| Compound | Symmetry | Theory | Result |
|---|---|---|---|
| CeNiRu2B2 | Cmmm, #65 | r²SCAN | resistivity times mean free path along worst axis 24.4 ×10⁻¹⁶ Ω m²; spin polarisation of current -35 % |
| CaYCuSeS2 | Cmcm | HSE | theoretical band gap 2.10 eV |
| BaYGe4N7 | P6_3mc, #186 | r²SCAN | energy above hull 0.0 meV/atom; cohesive energy 4.96 eV/atom; density 5.80 g/cm³ |
| (H3O)K(HSO4)2 | P2_1/c, #14 | r²SCAN | mean Bader basin volume (K) 19.3 Å³; mean Bader basin volume (H) 1.4 Å³; mean Bader basin volume (S) 3.7 Å³; mean Bader basin volume (O) 18.0 Å³ |
| Hg3SeS2 | Cmc2_1, #36 | GW (G₀W₀@HSE06) | theoretical band gap 0.32 eV |
| CsBiCdI6 | P312, #149 | r²SCAN+rVV10 | band centre from the valence band top (filled shells, Cd 4d) -7.47 eV; electrons per atom (filled shells, I 5p) 5.5; band centre from the valence band top (filled shells, I 5p) -1.01 eV |
| Y4NSe2S | P2/m, #10 | r²SCAN | quadrupole coupling size (S) 1.86 MHz; highest NQR line (S) 1.03 MHz |
| Sc6Ir2Ga | Immm, #71 | r²SCAN | plasma frequency 1.63 eV; rms Fermi velocity 1.46 ×10⁵ m/s; resistivity times mean free path 31.5 ×10⁻¹⁶ Ω m²; lowest plasma frequency 1.30 eV; highest plasma frequency 1.79 eV; resistivity times mean free path along best axis 23.8 ×10⁻¹⁶ Ω m² |
| ZrNi9Al2 | P4/mmm | r²SCAN | colour CIELAB (L*) 83; colour CIELAB (a*) 2; colour CIELAB (b*) 6; colour CIELAB (C*) 6 |
| V2O2(OH)3 | Cm | r²SCAN+U+rVV10 | mean Bader charge (V) 2.08 e; mean Bader charge (O) -1.22 e; mean Bader charge (H) 0.65 e |
| ScZrRuAg | P4mm, #99 | r²SCAN | colour CIELAB (L*) 74; colour CIELAB (a*) 0.00; colour CIELAB (b*) 3; colour CIELAB (C*) 3 |
| KNaThBr6 | P-31c, #163 | r²SCAN+SOC | valence spin splitting 0.00 meV; valence spin splitting coefficient α 0.00 eV Å; conduction spin splitting 0.00 meV; conduction spin splitting coefficient α 0.00 eV Å |